PBEsol+SOC predicts that CaFeCoSi₂ (I4̄m2, no. 119) (remark: doubtful: it includes the strain energy of another functional's geometry) has a mixing energy relative to CaFe₂Si₂ and CaCo₂Si₂ in the I4/mmm structure of -35.48 meV per atom.